Calculated properties

According to rev-vdW-DF2, the reaction Al(CH3)2Cl* → Al(CH3)2* + Cl* on Al/Co-terminated CoAl(110) precovered with 6.6 CH3 per nm² (0.91 nm² cell) (remark: the barrier may be too high, as the path starts above the reactants' lowest state; the saddle has no imaginary mode on a rigid slab; the layer rearranges into a higher form than its reference, and a lower one may exist) has a Al-Cl distance in the transition state (breaking bond) of 2.85 Å, a net Bader charge on the adsorbate in the transition state of -0.17 e and a zero-point correction to the forward barrier of -0.01 eV.
According to r2SCAN+rVV10, the reaction Si-O + H2 → Si-H + H-O of one molecule with one Si-O bond in MgSiO₃ (amorphous) (at one 1.62 Å bond picked for a low product, with the attacked Si bonded to 4 O, and the leaving O to 1 Si and 2 Mg at angles of 91° and 170° to the bond) (remark: a learned potential made the glass; other bonds change too) has a zero-point correction to the energy of the molecule beside the bond before it reacts (relative to the free gas and the empty glass) of 0.20 eV, a zero-point correction to the transition-state energy (relative to the free gas and the empty glass) of 0.12 eV and a zero-point correction to the reaction energy (from the free gas and the empty glass) of 0.25 eV.
According to r2SCAN molecular dynamics, one impact of a neutral 35 eV Ar atom on bare amorphous InGaZnO4 (incident along the normal, aimed at a point 0.1 Å from the middle of the widest gap between the top atoms, on a line that passes 1.13 Å from O 1.8 Å below the top and 1.83 Å from Zn 2.4 Å below the top, slab at 0 K, depths below the host's highest atom, negative above it) (remark: one trajectory, not a mean; a learned potential made the glass) has a gain in potential energy (at 1 fs) of -0.02 eV, a gain in potential energy (at 6 fs) of 0.13 eV, a gain in potential energy (at 11 fs) of 1.34 eV, a gain in potential energy (at 16.3 fs) of 5.42 eV, a gain in potential energy (at 22.1 fs) of 7.05 eV and a gain in potential energy (at 28.5 fs) of 7.89 eV.
According to PBEsol on HSE06 geometries, hafnium-site barium next to hafnium-site barium in monoclinic hafnium dioxide (charge -1, spin 1/2, about C1 symmetry) (remark: this charge is never the stable one) has a net spin on all the Ba atoms of 0.02 electrons, a net spin on all the Hf atoms of -0.01 electrons and a net spin on all the O atoms of 0.98 electrons.